Within r²SCAN, Ba₂MgGa₄Sn₃ (P4̄m2) is found to have a Sn 5s orbital occupancy per atom of 1.3, a tin 5s band centre (filled states only, Fermi level at zero) of -7.78 eV, a Sn 5p orbital occupancy per atom of 2.9 and a tin 5p band centre (filled states only, Fermi level at zero) of -3.34 eV.

Cu₂S (cuprous sulfide) (R3̄m) was studied in r²SCAN, where its Cu 3d orbital occupancy per atom equals 9.7, its band center ε_3d − E_VBM of occupied Cu states equals -2.11 eV, its S 3p orbital occupancy per atom equals 4.8 and its band center ε_3p − E_VBM of occupied S states equals -3.89 eV.

Within r²SCAN, LiMn₃S₆ (C2/m) is found to have a Mn 3d orbital occupancy per atom of 5.2, a manganese 3d band centre (filled states only, Fermi level at zero) of -3.93 eV, a S 3p orbital occupancy per atom of 4.7 and a sulfur 3p band centre (filled states only, Fermi level at zero) of -3.50 eV.

Within r²SCAN, Ti₅Nb₂ (C2/c) is found to have a Ti 3d orbital occupancy per atom of 2.9, a titanium 3d band centre (filled states only, Fermi level at zero) of -1.35 eV, a Nb 4d orbital occupancy per atom of 4.4 and a niobium 4d band centre (filled states only, Fermi level at zero) of -1.77 eV.

LaMn₄Al₈ (I4/mmm) was studied in r²SCAN, where its La 5d orbital occupancy per atom equals 2.6, its lanthanum 5d band centre (filled states only, Fermi level at zero) equals -2.54 eV, its La 4f orbital occupancy per atom equals 0.2, its lanthanum 4f band centre (filled states only, Fermi level at zero) equals -1.48 eV, its Mn 3d orbital occupancy per atom equals 5.8 and its manganese 3d band centre (filled states only, Fermi level at zero) equals -2.48 eV.

Within r²SCAN, La₂Pd₆Sb₃ (P6̄2m) is found to have a Sb 5s orbital occupancy per atom of 1.5, an antimony 5s band centre (filled states only, Fermi level at zero) of -10.35 eV, a Sb 5p orbital occupancy per atom of 3.4 and an antimony 5p band centre (filled states only, Fermi level at zero) of -3.77 eV.

Within r²SCAN, LiScTeS₄ (Imma) is found to have a Sc 3d orbital occupancy per atom of 1.6, a Te 5s orbital occupancy per atom of 2.0, a band center ε_5s − E_VBM of occupied Te states of -11.37 eV, a Te 5p orbital occupancy per atom of 2.9, a S 3p orbital occupancy per atom of 4.8 and a band center ε_3p − E_VBM of occupied S states of -2.63 eV.

MgHfCo2 (P4/mmm) was studied in r²SCAN, where its Hf 5d orbital occupancy per atom equals 3.4, its hafnium 5d band centre (filled states only, Fermi level at zero) equals -2.41 eV, its Co 3d orbital occupancy per atom equals 7.9 and its cobalt 3d band centre (filled states only, Fermi level at zero) equals -1.90 eV.

Within r²SCAN, SrCu4Sn2 (I4/mcm) is found to have a Cu 3d orbital occupancy per atom of 9.8, a copper 3d band centre (filled states only, Fermi level at zero) of -3.24 eV, a Sn 5s orbital occupancy per atom of 1.6, a tin 5s band centre (filled states only, Fermi level at zero) of -7.91 eV, a Sn 5p orbital occupancy per atom of 3.6 and a tin 5p band centre (filled states only, Fermi level at zero) of -3.06 eV.

Within r²SCAN, La3Cu2 (P4/mbm) is found to have a La 5d orbital occupancy per atom of 2.4, a lanthanum 5d band centre (filled states only, Fermi level at zero) of -1.40 eV, a La 4f orbital occupancy per atom of 0.1, a lanthanum 4f band centre (filled states only, Fermi level at zero) of -1.23 eV, a Cu 3d orbital occupancy per atom of 9.7 and a copper 3d band centre (filled states only, Fermi level at zero) of -3.20 eV.

Within r2SCAN+rVV10, Rb₄K₂BiSb (P6̄m2) is found to have a Rb 4p orbital occupancy per atom of 6.0, a band center ε_4p − E_VBM of occupied Rb states of -12.28 eV, a K 3p orbital occupancy per atom of 6.0, a band center ε_3p − E_VBM of occupied K states of -14.78 eV, a Bi 6s orbital occupancy per atom of 1.8 and a band center ε_6s − E_VBM of occupied Bi states of -8.95 eV.

Within r²SCAN, SrAl₄O₇ (strontium dialuminate) (Pmn2₁) is found to have an Al 3p orbital occupancy per atom of 0.7, a band center ε_3p − E_VBM of occupied Al states of -2.96 eV, an O 2p orbital occupancy per atom of 5.2 and a band center ε_2p − E_VBM of occupied O states of -1.98 eV.

PCl₅ (phosphorus pentachloride) (C2/m) was studied in r2SCAN+rVV10, where its P 3p orbital occupancy per atom equals 2.5, its Cl 3p orbital occupancy per atom equals 5.2 and its band center ε_3p − E_VBM of occupied Cl states equals -2.94 eV.

YCu (Cmcm) was studied in r²SCAN, where its Y 4d orbital occupancy per atom equals 2.2, its yttrium 4d band centre (filled states only, Fermi level at zero) equals -1.88 eV, its Cu 3d orbital occupancy per atom equals 9.7 and its copper 3d band centre (filled states only, Fermi level at zero) equals -3.41 eV.

ordered Cd₀.₈Zn₀.₂O (I4) was studied in r²SCAN, where its Cd 4d orbital occupancy per atom equals 9.9, its band center ε_4d − E_VBM of occupied Cd states equals -6.91 eV, its Zn 3d orbital occupancy per atom equals 9.9, its band center ε_3d − E_VBM of occupied Zn states equals -4.83 eV, its O 2p orbital occupancy per atom equals 5.3 and its band center ε_2p − E_VBM of occupied O states equals -2.34 eV.

BaV3(BO3)4 (P1) was studied in r2SCAN+U, where its Ba 5p orbital occupancy per atom equals 5.9, its band center ε_5p − E_VBM of occupied Ba states equals -11.47 eV, its V 3d orbital occupancy per atom equals 3.0, its band center ε_3d − E_VBM of occupied V states equals -2.89 eV, its B 2p orbital occupancy per atom equals 1.0 and its band center ε_2p − E_VBM of occupied B states equals -6.20 eV.

C₃H₁₀CdNO₇P (Cc) was studied in r2SCAN+rVV10, where its N 2p orbital occupancy per atom equals 3.6, its band center ε_2p − E_VBM of occupied N states equals -6.90 eV, its H 1s orbital occupancy per atom equals 0.5, its band center ε_1s − E_VBM of occupied H states equals -5.93 eV, its Cd 4d orbital occupancy per atom equals 10 and its band center ε_4d − E_VBM of occupied Cd states equals -5.57 eV.

Within r2SCAN+rVV10, K₅OCl (C2/c) is found to have a K 3p orbital occupancy per atom of 5.9, a potassium 3p band centre (filled states only, Fermi level at zero) of -15.64 eV, an O 2p orbital occupancy per atom of 5.4, an oxygen 2p band centre (filled states only, Fermi level at zero) of -1.99 eV, a Cl 3p orbital occupancy per atom of 5.8 and a chlorine 3p band centre (filled states only, Fermi level at zero) of -5.36 eV.

Within r²SCAN, Nb₆CoGa₂ (P6̄2m) is found to have a Nb 4d orbital occupancy per atom of 4.2, a niobium 4d band centre (filled states only, Fermi level at zero) of -1.98 eV, a Co 3d orbital occupancy per atom of 7.8, a cobalt 3d band centre (filled states only, Fermi level at zero) of -2.48 eV, a Ga 4s orbital occupancy per atom of 1.0 and a gallium 4s band centre (filled states only, Fermi level at zero) of -6.91 eV.

Within r²SCAN, Zr₂ZnSi (Amm2) is found to have a Zr 4d orbital occupancy per atom of 3.2, a zirconium 4d band centre (filled states only, Fermi level at zero) of -1.65 eV, a Zn 3d orbital occupancy per atom of 9.9, a zinc 3d band centre (filled states only, Fermi level at zero) of -7.34 eV, a Si 3p orbital occupancy per atom of 3.3 and a silicon 3p band centre (filled states only, Fermi level at zero) of -2.82 eV.

Within r2SCAN+rVV10, C₁₉H₁₅N₂P (P1̄) is found to have a N 2p orbital occupancy per atom of 3.8 and a band center ε_2p − E_VBM of occupied N states of -4.66 eV.

TlYBeF6 (P21/m) was studied in r²SCAN, where its Tl 6s orbital occupancy per atom equals 1.8, its band center ε_6s − E_VBM of occupied Tl states equals -1.28 eV, its Tl 6p orbital occupancy per atom equals 0.3, its band center ε_6p − E_VBM of occupied Tl states equals -2.87 eV, its Y 4d orbital occupancy per atom equals 0.9 and its band center ε_4d − E_VBM of occupied Y states equals -3.54 eV.

Within r²SCAN, ThCuSi (P-6m2) is found to have a Th 6d orbital occupancy per atom of 2.9, a thorium 6d band centre (filled states only, Fermi level at zero) of -2.35 eV, a Th 5f orbital occupancy per atom of 0.5, a thorium 5f band centre (filled states only, Fermi level at zero) of -1.84 eV, a Cu 3d orbital occupancy per atom of 9.6 and a copper 3d band centre (filled states only, Fermi level at zero) of -3.65 eV.

Within r²SCAN, CsBC₃BrF₉ (P2₁3) is found to have a Br 4p orbital occupancy per atom of 5.3, a band center ε_4p − E_VBM of occupied Br states of -0.58 eV, a F 2p orbital occupancy per atom of 5.4 and a band center ε_2p − E_VBM of occupied F states of -4.62 eV.